Simulation summary

We ran HSE06 hybrid DFT on the Au_Mg defect in MgO in Fm-3m, cubic (total spin moment of 2 μB in the +1 charge state and 1 μB in the 0 charge state) (remark: the spin is unsure) and found that its mass-weighted lattice relaxation ΔQ between the +1 and 0 charge states is 1.53 amu^½ Å and its peak atomic displacement for the +1/0 charge-state pair is 0.20 Å.
We ran HSE06 hybrid DFT on the C_N–H_i pair in β-Si3N4 (at the N site with 3 Si neighbors (average distance 1.73 Å), spin moment 0 μB in the +2 charge state and 1 μB in the +1 charge state, with the +1 charge state in a metastable structure) (remark: one charge is never the lowest (negative U); the pair isn't bound at some charges) and found that its mass-weighted lattice relaxation ΔQ between the +2 and +1 charge states is 3.35 amu^½ Å and its peak atomic displacement for the +2/+1 charge-state pair is 0.61 Å.